Within DD-RSH-CAM, a Pb dopant on a Cd site in wurtzite cadmium selenide [P6₃mc, hexagonal] is found to have a closest lead–selenium distance, charge state +2 of 2.64 Å, a displacement of Pb from the lattice site in charge state +2 of 0.02 Å, a closest lead–selenium distance, charge state +1 of 2.75 Å and a displacement of Pb from the lattice site in charge state +1 of 0.03 Å.